Simulation summary

According to HSE06, the (Mg(Si)–C(i)) defect complex in 4H-carborundum (P6_3mc, no. 186) (lowest-energy structure taken separately for each charge) (remark: not checked against measurements) has a ΔE_form at ε_vol = -1.5% (hydrostatic), q = -2, EF at VBM of 399 meV, a ΔE_form at ε_vol = +1.5% (hydrostatic), q = -2, EF at VBM of -393 meV, an E_form(ε_biax = -2%) − E_form(ε_biax = 0), (001) plane, q = -2, EF = EV of 799 meV, an E_form(ε_biax = +2%) − E_form(ε_biax = 0), (001) plane, q = -2, EF = EV of -1219 meV, an E_form(ε = -1%) − E_form(ε = 0), uniaxial σ ∥ [100], q = -2, EF = EV, lowest-energy orientation of -1 meV and an E_form(ε = +1%) − E_form(ε = 0), uniaxial σ ∥ [100], q = -2, EF = EV, lowest-energy orientation of -384 meV.
According to HSE06, the (C(O)–La(Hf)) defect complex in monoclinic hafnium(IV) oxide (lowest-energy structure taken separately for each charge) (remark: the supercell may bias an open shell's anisotropy; not checked against measurements) has a change in defect formation energy at -1.5% volumetric strain under hydrostatic deformation, charge state 0 of 344 meV, a change in defect formation energy at +1.5% volumetric strain under hydrostatic deformation, charge state 0 of -378 meV, a formation enthalpy change of the defect in charge state 0 with +2% equibiaxial strain in the (001) plane of -518 meV, a change in defect formation energy at -1% strain under uniaxial stress along [100], charge state 0 of 62 meV and a change in defect formation energy at +1% strain under uniaxial stress along [100], charge state 0 of -76 meV.